hexagonal SrIr2In9 (P6/mmm, No. 191), neutral iridium vacancy, 36-atom cell, μi = μi(pure element) by N12 (remark: doubtful: it includes the strain energy of another functional's geometry) => defect formation energy 0.97 eV
triclinic ZnAl2SeTe3 (P1, No. 1), neutral selenium-on-aluminum antisite (site 1 of 2), 35-atom cell, μi = μi(pure element) by PET-OMat-S (machine-learned potential) => defect formation energy 2.80 eV